Simulation summary

Crystal; System; Theory; Remark; Effective coordination number (ECoN) of cation layer 1 from the higher-vacuum-level surface; Effective coordination number (ECoN) of cation layer 2 from the higher-vacuum-level surface; Effective coordination number (ECoN) of cation layer 3 from the higher-vacuum-level surface; Effective coordination number (ECoN) of cation layer 4 from the higher-vacuum-level surface
a free-standing (001) film of 4 cation layers cut from θ (C2/m) Al2O3; indexed on a 11.8 × 2.9 × 5.6 Å cell, bare; r2SCAN+rVV10; "not checked against measurements; it may have no barrier to the lower form; only metastable"; 4.0; 4.9; 4.9; 4.1